formula, symmetry, system, method, result
zinc-blende AlAs, F-43m, Zn on Al's site, r²SCAN, "shortest Zn–As bond length, q = 0 2.39 Å; displacement of Zn from the lattice site in charge state 0 0.22 Å"
ZB GaAs, -, point defect Znᵢ, HSE06, "shortest Zn–As bond length, q = +2 2.50 Å; shortest Zn–As bond length, q = +1 2.51 Å"